Computed values

Co3Cu2Al2(11-20) slab (space group R3m, No. 160), t_film = 6.5 Å by r2SCAN meta-GGA => workfunction 4.4 eV
CaCuZnAl (space group R3m), neutral Ca-on-Al antisite, 32-atom cell, from the pure elements by AM05 (remark: doubtful: it includes the strain energy of another functional's geometry) => ΔEf 1.7 eV
TiCoSi (space group P31m, No. 157), lutetium atom occupying a titanium lattice site (Lu(Ti)), on 1 of 9 sublattice sites by r2SCAN meta-GGA => unit cell dimension a 6.010 Å, cell length c 3.734 Å, mean distance between the dopant and its 15 nearest neighbours 2.873 Å, ΔV/V (per-atom volumes) 2.329 %
Co5NiCu(11-20) slab (space group R3m, No. 160), t_film = 4.9 Å by GGA-PBEsol => workfunction 4.5 eV
Cu2SnS3(010) slab (space group Imm2, No. 44), t_film = 22.8 Å by SevenNet-l3i5 (machine-learned potential) => surface formation energy 0.2 J/m²
KNaZnO2 (space group C2/c, No. 15) by HSE12 => theoretical direct band gap 3.854 eV
SrYAuSe3, (010) slab, film thickness ~8 Å, plane indexed on the ordered lattice by GGA-PBEsol => ionization energy 5.6 eV
PdAu3In3Sn3 (space group P3m1, No. 156), neutral tin-on-gold antisite defect (Sn(Au)) (next to 1 Au, 1 In and 6 Sn), relative to the pure elements, supercell of 30 atoms by HSE06 hybrid DFT (remark: doubtful: it includes the strain energy of another functional's geometry) => ΔEf 0.9 eV
ScPd4Au5 (space group P-1), (001) surface, 18.2 Å film by GGA-PBEsol => DOS within ~0.2 eV of EF 0.346 states/eV per atom
orthorhombic MnAl6, palladium atom occupying a manganese lattice site (Pd(Mn)), on 1 of 6 sublattice sites by TPSS (remark: doubtful: it includes the strain energy of another functional's geometry) => substitution energy E_sub -0.4 eV
La2RuZn4(100) slab (space group P4/nmm, No. 129), t_film = 3.5 Å by GGA-PBEsol => surface formation energy 1.2 J/m²
Cs2GeCl5Br (space group I4mm, No. 107) by HSE06 hybrid DFT => theoretical direct band gap 3.237 eV
Hf2Pt9Sb (space group P4/mmm, No. 123), neutral missing platinum atom (V(Pt)) (site 2 of 4), relative to the pure elements, supercell of 24 atoms by r2SCAN meta-GGA => ΔEf 2.0 eV
Ta2MnFe (space group Fm-3m) by GGA-PBEsol => ΘD (elastic) 356.2 K
KBaSb(11-20) slab (space group P63/mmc, No. 194), t_film = 6.0 Å by HSE06 hybrid DFT => E_vac − E_CBM 2.1 eV
Ti3ZnN (space group P63/mmc, No. 194), oxygen atom occupying a nitrogen lattice site (O(N)), on 1 of 6 sublattice sites by r2SCAN meta-GGA => unit cell dimension a 5.684 Å, cell length c 4.871 Å, mean distance between the dopant and its 6 nearest neighbours 2.070 Å, ΔV/V (per-atom volumes) -0.063 %
Sc5Pd4Si6 (space group C2/m), neutral O interstitial, 30-atom cell by AM05 => DOS within ~0.4 eV of EF 0.364 states/eV per atom
TiWCr2N2(110) slab (space group P4mm, No. 99), t_film = 6.2 Å by DFT-LDA (remark: doubtful: it includes the strain energy of another functional's geometry) => surface formation energy 2.5 J/m²
triclinic La2W2O9, sulfur atom occupying an oxygen lattice site (S(O)) (site 7 of 9), on 1 of 18 sublattice sites by GGA-PBEsol => substitution energy E_sub 3.8 eV
V4InC2Sb (space group P-6m2), (11-20) surface, 7.7 Å film by GGA-PBEsol => DOS within ~0.2 eV of EF 0.868 states/eV per atom
ScIn2AlN4 (space group P2/m, No. 10), zinc atom occupying an aluminum lattice site (Zn(Al)), on 1 of 4 sublattice sites by GGA-PBEsol (remark: doubtful: the moment doesn't fit the electron count, so bands are partly filled on this k-mesh) => total spin magnetic moment of the cell 0.671 μB, highest spin magnetic moment among all atomic sites 0.053 μB
D019 Fe3Ge(10-11) slab (space group P63/mmc, No. 194), t_film = 15.1 Å by r2SCAN meta-GGA => DOS within ~0.2 eV of EF 0.575 states/eV per atom, spin polarisation near the Fermi level -29.25 %, highest spin magnetic moment among all atomic sites 2.956 μB
YPd2Al3 (space group P6/mmm, No. 191), neutral missing palladium atom (V(Pd)), relative to the pure elements, supercell of 54 atoms by HSE06 hybrid DFT (remark: doubtful: it includes the strain energy of another functional's geometry) => ΔEf 2.9 eV
B2 PdIn, vanadium atom occupying an indium lattice site, on 1 of 16 sublattice sites by GGA-PBEsol (remark: doubtful) => total spin magnetic moment of the cell 2.728 μB
CaNiO3(11-20) slab (space group R-3c, No. 167), t_film = 5.3 Å by r2SCAN meta-GGA => ionization energy 5.9 eV
RbKC2 (space group Pnma), (010) surface, 8.6 Å film by HISS => theoretical direct band gap 4.097 eV
Pd3Al (space group P4/mbm) by BEEF-vdW => DOS within ~0.4 eV of EF 0.568 states/eV per atom
TaNb6C3N4 (space group Cm), neutral B interstitial, 42-atom cell, from the pure elements by r²SCAN+SOC (remark: doubtful: it includes the strain energy of another functional's geometry) => ΔEf -1.9 eV
ordered Si3.5Ge1.5C2 (space group P1, No. 1), neutral missing silicon atom (V(Si)) (site 5 of 7), cell size N_atoms = 28 by GGA-PBEsol => DOS within ~0.4 eV of EF 0.163 states/eV per atom
AuGaS2(010) slab (space group Cc, No. 9), t_film = 16.8 Å by rev-vdW-DF2 (remark: doubtful: it includes the strain energy of another functional's geometry) => surface formation energy 0.4 J/m²
Cd4HgS2Se3 (space group P1, No. 1), neutral missing selenium atom (V(Se)) (site 2 of 3), cell size N_atoms = 30 by GGA-PBEsol => theoretical largest Eg near the Fermi energy 0.927 eV, theoretical energy gap between occupied and unoccupied states 0.927 eV
IrBiO4(001) slab (space group P21/c, No. 14), t_film = 7.3 Å by vdW-DF-cx (remark: doubtful: it includes the strain energy of another functional's geometry) => surface formation energy 1.1 J/m²